Calculated properties

With r2SCAN+rVV10, we obtain for a t-Hf0.5Zr0.5O2 (112) slab in vacuum (P42/nmc, 8 cation layers) (indexed using lattice parameters 3.6, 3.6 and 5.2 Å, alternating planes of hafnium and zirconium, uptake of 2 H2O per 37 Å² cell on each face) (remark: not checked against measurements; it may have no barrier to the lower form; sensitive to the arrangement of H; only metastable) a magnitude of the vacuum-level offset between the two faces of 0.00 eV.
With PBEsol on r2SCAN+rVV10 geometries, we obtain for a t-HfO2 (110) slab in vacuum (P42/nmc, 6 cation layers) (indexing cell 3.6 Å × 3.6 Å × 5.2 Å, O-to-NH substitution density of 1 per 26 Å² per side) (remark: not checked against measurements; the film left that phase as it relaxed, and what it became depends on the search; sensitive to the arrangement of H) a magnitude of the vacuum-level offset between the two faces of 0.00 eV.
Calculations on a t-ZrO2 (110) slab in vacuum (P42/nmc, 6 cation layers) (orientation given for a 3.6 × 3.6 × 5.2 Å bulk cell, each surface carrying 3 adsorbed H2O per 26 Å²) with r2SCAN+rVV10 (remark: not checked against measurements; some molecules are loosely bound and turn easily; sensitive to the arrangement of H) yield a magnitude of the vacuum-level offset between the two faces of 0.00 eV and an IE shift vs. bare film (from bulk Ev, avg. of both faces) of -1.91 eV.
Calculations on I41/amd TiO2 (anatase) as a freestanding (001) slab 6 cation layers thick (2×2 lateral supercell (A = 57 Å²), top and bottom surfaces each carrying 3 H2O) with LDA on r2SCAN+rVV10 geometries (remark: not checked against measurements; sensitive to the arrangement of H) yield a magnitude of the vacuum-level offset between the two faces of 0.00 eV.